{"compound": "YThB5", "space_group": "P21/c", "method": "GGA-PBEsol", "mean linear thermal expansion at 300 K in the full quasi-harmonic approximation by PBEsol [10⁻⁶/K]": 5.7, "share of the positive part of the expansion at 300 K that modes with a negative Grüneisen parameter cancel, by PBEsol [%]": 0.00}
{"compound": "Ca3(BO3)2", "space_group": "R-3c", "method": "GGA-PBEsol", "mean linear thermal expansion at 300 K in the full quasi-harmonic approximation by PBEsol [10⁻⁶/K]": 19.7, "share of the positive part of the expansion at 300 K that modes with a negative Grüneisen parameter cancel, by PBEsol [%]": 0.00}
{"compound": "cubic Zn9Co4", "space_group": "I-43m", "method": "GGA-PBEsol", "mean linear thermal expansion at 300 K in the full quasi-harmonic approximation by PBEsol [10⁻⁶/K]": 16.0, "share of the positive part of the expansion at 300 K that modes with a negative Grüneisen parameter cancel, by PBEsol [%]": 0.00}
{"compound": "schiavinatoite (NbBO4)", "method": "GGA-PBEsol", "mean linear thermal expansion at 300 K in the full quasi-harmonic approximation by PBEsol [10⁻⁶/K]": 3.4, "share of the positive part of the expansion at 300 K that modes with a negative Grüneisen parameter cancel, by PBEsol [%]": 4, "lowest thermal expansion in any direction at 300 K by PBEsol [10⁻⁶/K]": 3.0, "highest thermal expansion in any direction at 300 K by PBEsol [10⁻⁶/K]": 3.5}
{"compound": "tetragonal ScSbO4", "space_group": "I-4m2", "method": "GGA-PBEsol", "mean linear thermal expansion at 300 K in the full quasi-harmonic approximation by PBEsol [10⁻⁶/K]": 2.6, "share of the positive part of the expansion at 300 K that modes with a negative Grüneisen parameter cancel, by PBEsol [%]": 36}
{"compound": "3R-GaCuO2", "method": "GGA-PBEsol", "mean linear thermal expansion at 300 K in the full quasi-harmonic approximation by PBEsol [10⁻⁶/K]": 7.4, "share of the positive part of the expansion at 300 K that modes with a negative Grüneisen parameter cancel, by PBEsol [%]": 1}
{"compound": "tetragonal ZnNi", "method": "GGA-PBEsol", "mean linear thermal expansion at 300 K in the full quasi-harmonic approximation by PBEsol [10⁻⁶/K]": 14.2, "share of the positive part of the expansion at 300 K that modes with a negative Grüneisen parameter cancel, by PBEsol [%]": 0.00}
{"compound": "hexagonal Zn6Nd2Ge3", "space_group": "P-62m", "method": "GGA-PBEsol", "mean linear thermal expansion at 300 K in the full quasi-harmonic approximation by PBEsol [10⁻⁶/K]": 18.0, "share of the positive part of the expansion at 300 K that modes with a negative Grüneisen parameter cancel, by PBEsol [%]": 0.00}